DFT results

1. loss of one H atom from adsorbed CH₃CH₂OH to the Mo(110) surface, leaving CH₃CH₂O* and H*, at a fluorine precoverage of 10.7 atoms per nm², 1.12 nm² of surface per periodic cell: harmonic transition-state theory on RPBE//rev-vdW-DF2 (remark: the layer has a lower arrangement that the search missed; the barrier may be too high, as the path starts above the reactants' lowest state) log10 of the forward rate constant in s⁻¹ at 200 °C 5.0, log10 of the forward rate constant in s⁻¹ at 300 °C 6.5, log10 of the forward rate constant in s⁻¹ at 400 °C 7.5, log10 kb (s⁻¹ per site, unit coverages) at 300 °C -1.4
2. elementary step cyclo[C(C(CH₂)(CH₃))CH(O)CHC(CH₂)CHCH]* + O* -> cyclo[C(C(CH₂)₂)CH(O)CHC(CH₂)CHCH]* + OH* on the Ru(0001) surface: harmonic transition-state theory on rev-vdW-DF2 (remark: this method missed its lab check on barriers) log10 of the forward rate constant in s⁻¹ at 200 °C, per site at unit coverages 2.4, log10 of the forward rate constant in s⁻¹ at 300 °C, per site at unit coverages 4.2, log10 of the forward rate constant in s⁻¹ at 400 °C, per site at unit coverages 5.6, log10 kb (s⁻¹ per site, unit coverages) at 300 °C 4.6
3. reaction TiCp(NH)Cl2* → TiCpCl2* + NH* on N/Ti-terminated TiN(100): harmonic transition-state theory on rev-vdW-DF2 (remark: this method missed its lab check on barriers; a lower path, on which other bonds change too, may exist; a much lower path may exist) log10 of the forward rate constant in s⁻¹ at 200 °C -8.0, log10 of the forward rate constant in s⁻¹ at 300 °C -4.6, log10 of the forward rate constant in s⁻¹ at 400 °C -2.2, log10 kb (s⁻¹ per site, unit coverages) at 300 °C 1.1
4. the reaction CoCp(CO)* → Co(Cp)* + CO* on Co/Si-terminated CoSi2(110): harmonic transition-state theory on r2SCAN+rVV10//rev-vdW-DF2 (remark: the same calculation in rev-vdW-DF2 missed its lab check on barriers) log10 of the forward rate constant in s⁻¹ at 200 °C 4.6, log10 of the forward rate constant in s⁻¹ at 300 °C 6.0, log10 of the forward rate constant in s⁻¹ at 400 °C 7.0, log10 kb (s⁻¹ per site, unit coverages) at 300 °C 1.7
5. reaction Rh(acac)* + O* → Rh* + CH3C(O)2CHC(CH3)O* on Rh(111), acac: acetylacetonate: harmonic transition-state theory on optB88-vdW//rev-vdW-DF2 (remark: the same calculation in rev-vdW-DF2 missed its lab check on barriers; the saddle is only one stage's, and another may be higher; DFT didn't follow the whole path) log10 of the forward rate constant in s⁻¹ at 200 °C, per site at unit coverages -2.3, log10 of the forward rate constant in s⁻¹ at 300 °C, per site at unit coverages 0.2, log10 of the forward rate constant in s⁻¹ at 400 °C, per site at unit coverages 2.0, log10 kb (s⁻¹ per site, unit coverages) at 300 °C 10.8
6. the reaction Al(CH3)3* → Al(CH3)2* + CH3* on Al-terminated θ-CuAl2(001) precovered with 1.6 hfac per nm², 1.83 nm² cell, hfac: hexafluoroacetylacetonate: harmonic transition-state theory on optB88-vdW//rev-vdW-DF2 (remark: the same calculation in rev-vdW-DF2 missed its lab check on clean surfaces' barriers; the surface itself rearranges; the barrier may be far too high, as the path may not begin at the reactant's lowest pose; the layer rearranges into a higher form than its reference, and a lower one may exist; may be too fast, as any rise to the separated fragments isn't counted) log10 of the forward rate constant in s⁻¹ at 200 °C 7.2, log10 of the forward rate constant in s⁻¹ at 300 °C 7.9, log10 of the forward rate constant in s⁻¹ at 400 °C 8.4
7. the reaction Mo(NH)Cl3* → MoCl3* + NH* on Mo/N-terminated β-Mo2N(001): harmonic transition-state theory on r2SCAN+rVV10//rev-vdW-DF2 (remark: the same calculation in rev-vdW-DF2 missed its lab check on barriers; the program warned about an electronic state; a much lower path may exist) log10 of the forward rate constant in s⁻¹ at 200 °C -1.6, log10 of the forward rate constant in s⁻¹ at 300 °C 0.9, log10 of the forward rate constant in s⁻¹ at 400 °C 2.7
8. loss of one H atom from adsorbed CH₂C to the Ir(111) surface, leaving CHC* and H*, at an iodine precoverage of 3.9 atoms per nm², 1.03 nm² of surface per periodic cell: harmonic transition-state theory on optB88-vdW//rev-vdW-DF2 (remark: the same calculation in rev-vdW-DF2 missed its lab check on clean surfaces' barriers) log10 of the forward rate constant in s⁻¹ at 200 °C -1.5, log10 of the forward rate constant in s⁻¹ at 300 °C 1.1, log10 of the forward rate constant in s⁻¹ at 400 °C 3.0, log10 kb (s⁻¹ per site, unit coverages) at 300 °C 7.5
9. reaction Ti(N(CH3)2)2Cl* + AlH3Cl* → TiH(N(CH3)2)2Cl* + AlH2Cl* on Al-terminated γ-TiAl(110): harmonic transition-state theory on rev-vdW-DF2 (remark: this method missed its lab check on barriers; a bond is so stretched that an adsorbate may be little more than its pieces) log10 of the forward rate constant in s⁻¹ at 200 °C, per site at unit coverages 9.6, log10 of the forward rate constant in s⁻¹ at 300 °C, per site at unit coverages 10.2, log10 of the forward rate constant in s⁻¹ at 400 °C, per site at unit coverages 10.6, log10 kb (s⁻¹ per site, unit coverages) at 300 °C 8.7
10. Ir–CO bond cleavage in adsorbed Ir(CO) to give adsorbed fragments on Si-terminated IrSi(011) (lattice constants b < a < c): harmonic transition-state theory on optB88-vdW//rev-vdW-DF2 (remark: the same calculation in rev-vdW-DF2 missed its lab check on barriers) log10 of the forward rate constant in s⁻¹ at 200 °C -3.2, log10 of the forward rate constant in s⁻¹ at 300 °C -0.4, log10 of the forward rate constant in s⁻¹ at 400 °C 1.5, log10 kb (s⁻¹ per site, unit coverages) at 300 °C 8.3
11. reaction H2* → 2 H* on Si-terminated hexagonal MoSi2(10-11): harmonic transition-state theory on RPBE//rev-vdW-DF2 log10 of the forward rate constant in s⁻¹ at 200 °C 1.9, log10 of the forward rate constant in s⁻¹ at 300 °C 3.2, log10 of the forward rate constant in s⁻¹ at 400 °C 4.1, log10 kb (s⁻¹ per site, unit coverages) at 300 °C 1.2, log10 of the reactive uptake coefficient per gas-surface collision at T = 300 °C -8.7
12. reaction Si₃H₈* + F* → SiH₃SiH₂SiH₂* + HF* on Si-terminated C54-TiSi₂(111): harmonic transition-state theory on r2SCAN+rVV10//rev-vdW-DF2 (remark: the same calculation in rev-vdW-DF2 missed its lab check on barriers) log10 of the forward rate constant in s⁻¹ at 200 °C, per site at unit coverages -4.4, log10 of the forward rate constant in s⁻¹ at 300 °C, per site at unit coverages -1.4, log10 of the forward rate constant in s⁻¹ at 400 °C, per site at unit coverages 0.7, log10 kb (s⁻¹ per site, unit coverages) at 300 °C 4.9
13. reaction TaH(Cp)* → Ta(Cp)* + H* on Si-terminated TaSi2(10-12): harmonic transition-state theory on rev-vdW-DF2 (remark: this method missed its lab check on barriers) log10 of the forward rate constant in s⁻¹ at 200 °C 7.9, log10 of the forward rate constant in s⁻¹ at 300 °C 8.9, log10 of the forward rate constant in s⁻¹ at 400 °C 9.6, log10 kb (s⁻¹ per site, unit coverages) at 300 °C 9.1
14. reaction Ta(N(CH3)2)5(NH2)* → Ta(N(CH3)2)5(NH)* + H* on N-terminated ε-TaN(10-11): harmonic transition-state theory on optB88-vdW//rev-vdW-DF2 (remark: the same calculation in rev-vdW-DF2 missed its lab check on barriers) log10 of the forward rate constant in s⁻¹ at 200 °C 4.1, log10 of the forward rate constant in s⁻¹ at 300 °C 5.5, log10 of the forward rate constant in s⁻¹ at 400 °C 6.5, log10 kb (s⁻¹ per site, unit coverages) at 300 °C -6.5
15. *AlH₂(CH₃) → *AlH(CH₃) + *H on the Al/Sc-terminated Al₃Sc(111) facet: harmonic transition-state theory on r2SCAN+rVV10//rev-vdW-DF2 (remark: the same calculation in rev-vdW-DF2 missed its lab check on barriers) log10 of the forward rate constant in s⁻¹ at 200 °C 13.0, log10 of the forward rate constant in s⁻¹ at 300 °C 13.1, log10 of the forward rate constant in s⁻¹ at 400 °C 13.0, log10 kb (s⁻¹ per site, unit coverages) at 300 °C 10.0, log10 of the reactive uptake coefficient per gas-surface collision at T = 300 °C 0.0
16. SiHCH₂CHCH₂* → CH₂CHCH₂* + SiH* on Co/Si-terminated CoSi(100): harmonic transition-state theory on optB88-vdW//rev-vdW-DF2 (remark: the same calculation in rev-vdW-DF2 missed its lab check on barriers) log10 of the forward rate constant in s⁻¹ at 200 °C 2.0, log10 of the forward rate constant in s⁻¹ at 300 °C 3.9, log10 of the forward rate constant in s⁻¹ at 400 °C 5.2, log10 kb (s⁻¹ per site, unit coverages) at 300 °C 5.6
17. elementary step C₂H₅* + * → C₂H₄* + H* on RuAl(100) with Al termination: harmonic transition-state theory on RPBE//rev-vdW-DF2 log10 of the forward rate constant in s⁻¹ at 200 °C 0.7, log10 of the forward rate constant in s⁻¹ at 300 °C 2.9, log10 of the forward rate constant in s⁻¹ at 400 °C 4.4, log10 kb (s⁻¹ per site, unit coverages) at 300 °C 6.7